Rh(C2H4)2* → Rh(C2H4)* + C2H4* on the Al/Rh-terminated RhAl(110) surface with 11.9 preadsorbed Al atoms/nm², in-plane cell area 1.01 nm² | rev-vdW-DF2 (remark: this method missed its lab check on clean surfaces' barriers) | activation barrier from the adsorbed reactant 0.33 eV | reverse activation barrier from the separately adsorbed products 1.26 eV
amorphous 4:2:3 indium-gallium-zinc oxide, O atom (bonded to 2 In and 2 Zn; 3.19 Å from the defect) at an O vacancy (charge 0; the missing O was bonded to 1 In, 1 Ga and 1 Zn; nearest metals Ga at 1.7 Å, Zn at 1.9 Å, In at 2.4 Å, Zn at 3.0 Å and Zn at 3.5 Å) | HSE06 on r²SCAN geometries (remark: such values missed their lab check; a learned potential made the glass) | quadrupole coupling C_Q of ¹⁷O -2.74 MHz
GaAs, Pt-for-Ga substitution (PtGa), charge +1, spin 1, about Cs symmetry, nucleus: Ga with 4 As at 2.44 to 2.47 Å, 4.04 Å from the atom with the most spin, mean of 3 alike | PBEsol on HSE06 geometries (remark: the ground state is unsure; sensitive to the k-mesh; rough, as it's sensitive to the k-mesh; the isotropic part lacks core polarization) | isotropic ⁶⁹Ga hyperfine coupling a 47.4 MHz | axial ⁶⁹Ga hyperfine coupling b (A∥ = a + 2b) 3.17 MHz
the reaction Ru(dmbd)(CO)3* → Ru(CO)3* + dmbd* on Ru(10-15) precovered with 5.9 NH per nm², 1.69 nm² cell, dmbd: 2,3-dimethylbutadiene | RPBE//rev-vdW-DF2 (remark: the layer rearranges into a higher form than its reference, and a lower one may exist; the search may have missed a lower arrangement of the layer) | energy of the transition state relative to the gas-phase reactant 0.22 eV
hydroxylated α-Al2O3(0001), with 15.3 bridging OH per nm², then modified (OH replaced by Cl: 15.3 per nm²), recoil ejection of Al2Cl5 from the surface, Al2Cl5 with 2 Al-Cl bonds to the surface given a translational kick straight out along the normal, its Al starting 1.71 Å under the highest atom, in a 1.37 nm² cell at 0 K | r²SCAN molecular dynamics (remark: not checked against measurements; a weaker kick already tears the group apart; may be off, as the trajectory didn't conserve energy well; it passes close to another atom; a weaker kick sends it skimming sideways, and might free it in the end; the threshold for a recoil of one of its atoms alone could be quite different) | threshold recoil energy (at which the Al leaves as Al3Cl9) 3.31 eV
reaction Ni(Me-amd)2(g) + 11 AlH(CH3)2(g) → NiAl3(s) + 2 Al(Me-amd)(CH3)2(g) + 6 Al(CH3)3(g) + 11/2 H2(g), Me-amd: N,N'-dimethylacetamidinate | r²SCAN+rVV10//rev-vdW-DF2 (remark: this method missed its lab check, putting depositions too far uphill) | electronic reaction energy -11.26 eV | reaction free energy with each gas at 1 bar (200 °C) -10.62 eV | reaction free energy with each gas at 1 bar (300 °C) -10.55 eV | reaction free energy with each gas at 1 bar (400 °C) -10.48 eV
rupture of the B-O bond in the BSG cluster model B(OH)F-OSi(OH)3 by HF with HCl (aq), associative mechanism, 3 additional explicit waters, preformed etchant complex at 1 mol/L | PBE0-D3(BJ)/SMD//B3LYP-D4 (remark: this method missed its lab check) | Gibbs energy of the reactant complex relative to the separated reactants (25 °C) 9.8 kJ/mol | Gibbs energy of the first transition state relative to the separated reactants (B-F forms and H transfer, 25 °C) 31.6 kJ/mol | Gibbs energy of the first intermediate relative to the separated reactants (adduct, 25 °C) -2.8 kJ/mol | Gibbs energy of the second intermediate relative to the separated reactants (adduct, 25 °C) -5.4 kJ/mol | Gibbs energy of the product complex relative to the separated reactants (25 °C) -4.3 kJ/mol
aqueous In-O scission with HCl as the etching species (InF2(H2O)-OIn(OH)2(H2O) cluster for In2O3), via initial addition of the incoming ligand to the metal, 1 M etchant as a preformed complex, 3 added explicit waters | PBE0-D3(BJ)/SMD//B3LYP-D4 (remark: this method missed its lab check; the change with temperature is unreliable; the metal has fewer neighbors than in many solids, so may react far more easily than its film; the metal may hold too few waters; ωB97M-V's barriers on metals are below measured ones; forms with a further bridge, which can be much lower, were left out) | log10 of the Eyring rate per bond in s⁻¹ (80 °C, 1 mol/L of preassociated etchant) 8.0
α-cristobalite SiO2(101) with 4.9 single silanols per nm², band of the O-H stretch of OH bonded to Hf (the 2nd highest in wavenumber of 3 such; one mode per cell) at the reacting site before the step Hf-O-H* + Hf(NMe2)4 → Hf-O-Hf(NMe2)3* + HNMe2 (earlier: HfCl4 binds at O-H and loses Cl as HCl, then H2O replaces the grafted group's Cl with OH, releasing HCl (three times)), 1.6 nm² cell | DFT-PBEsol | mean length of the stretching bonds 0.969 Å
cyclo-CH2CH2CH2CH2CH2CH2CHCH adsorption structure on Rh(100) | r²SCAN+rVV10//rev-vdW-DF2 (remark: the same calculation in rev-vdW-DF2 missed its lab check on binding energies) | harmonic free energy of adsorption at 10 Pa (200 °C) -0.96 eV | harmonic free energy of adsorption at 10 Pa (300 °C) -0.68 eV | harmonic free energy of adsorption at 10 Pa (400 °C) -0.40 eV
gas-phase formation of Hf(PH2)Cl3 and HCl from HfCl4 and PH3 by protonolysis | ωB97X-D3(BJ) | reaction entropy at 298 K and 1 bar 21.4 J/(mol K) | zero-point contribution to the reaction enthalpy -5.9 kJ/mol
MoSi2 (space group No. 139), Pd dissolved, chemical potentials bounded by the elemental phases or spontaneous vacancy formation, competing compounds not considered | DFT-r2SCAN (remark: not checked against measurements; may not be converged with the cell's size; this route is in doubt) | equilibrium activation energy of diffusion as an interstitial, from its most stable site (Mo-rich) 5.53 eV | equilibrium activation energy of diffusion as an interstitial, from its most stable site (Si-rich) 6.17 eV
Bi_2 on clean rutile TiO2(110), energetically best mounded or standing shape | r²SCAN+rVV10 (remark: depends on the slab's thickness) | shortest Bi-Bi distance within the cluster 2.64 Å | shortest distance to a surface Ti atom 3.24 Å | net Bader charge on the cluster 0.13 e | net Hirshfeld spin moment on the cluster 0.0 μB | adhesion energy against the free cluster frozen in this shape (positive if bound) 0.50 eV
HfB2 (space group No. 191), Mg dissolved, chemical potentials bounded by the elemental phases or spontaneous vacancy formation, competing compounds not considered | optB86b-vdW on r²SCAN geometries (remark: the same calculation in r2SCAN missed its lab check; may not be converged with the cell's size; this route is in doubt) | equilibrium activation energy of diffusion by Hf vacancies, from its most stable site (Hf-rich) 10.78 eV | equilibrium activation energy of diffusion by Hf vacancies, from its most stable site (B-rich) 7.66 eV
AlIr (space group No. 221), random distribution of Ti on the Al sublattice, 6.1 defects per 100 lattice sites, i.e. 12% of the Al sublattice | r²SCAN on PBEsol geometries (remark: a cell changed shape, which a film might not allow) | density of states at the Fermi level 0.28 states/(eV atom)
N vacancy near the interface of SiO2 on Si3N4 (model 2), layer: amorphous Si3N4, distance from interface 2: 2.2 Å, bonded atoms: 3 Si | DFT-r2SCAN (remark: one site in one model; one charge is only metastable; the glass itself may hold the carrier; not converged with the cell's size; the same calculation in HSE06 missed its lab check) | transition level above valence band of amorphous Si3N4 (+2/+1) -0.17 eV